First-principles data

r2SCAN run on MoN (molybdenum mononitride) (No. 62), diffusion of interstitial F, highest saddle point for 3D diffusion, F coordinated by 3 N and 4 Mo, host N displaced from lattice sites finished: lower vibrational energy ħω of F perpendicular to the migration path (host atoms fixed) = 48 meV, upper local-mode energy ħω_⊥ of fluorine transverse to the path (frozen host) = 82 meV